- SrHfB₂O₆ (R3̄, No. 148): r2SCAN+rVV10 vertical energy gap from the conduction band edge to the next band up 0.60 eV, smallest energy separation to the next band among states near the valence band maximum 0.29 eV, lowest hole effective mass in any crystal direction 1.72 mₑ, highest hole effective mass in any crystal direction 3.93 mₑ, splitting between the spin-up and spin-down valence band maxima 0.00 eV, vertical energy spacing from the valence band edge to the next band below 0.52 eV
- GaSc₃N (Pm3̄m, No. 221), (100)-oriented surface: r2SCAN meta-GGA specific surface energy 1.48 J m-2
- GaZr₃C (Cmcm, No. 63), (011)-oriented surface: r2SCAN meta-GGA (remark: on (011), with the saddle 0.98 eV below the gas) activation barrier Ea for dissociative adsorption of H₂O(g) calculated with the r2SCAN functional 0.00 eV
- Zn₂GeSe₄ (I4̄2m, No. 121): r2SCAN meta-GGA ion-clamped dielectric constant (r²SCAN) 6.70